DFT results

| compound | space group | system | theory | result |
|---|---|---|---|---|
| Al₆As₅P | P3m1, trigonal | - | GFN1-xTB (tight binding) | lowest optical-branch frequency at the BZ center (negative for an imaginary mode) 36.62 1/cm |
| palladium copper arsenide (PdCu₃As₂) | P4̄m2, tetragonal | - | DFT-LDA | computed Eg 0.00 eV |
| yttrium scandium indium nitride (YScInN₃) | P3̄m1, trigonal | P-3m1 order with 33% unlike pairs | PET-OMat-S (machine-learned potential) | volume per atom 13.1 A^3/atom |
| titanium platinum nickel silicide (TiPt₂NiSi₄) | Pm, monoclinic | +1.6% biaxial strain in the (010) plane | PET-OMat-S (machine-learned potential) | E_strain 2.737 meV per atom; mean in-plane normal stress in the tension-positive convention 2.007 GPa |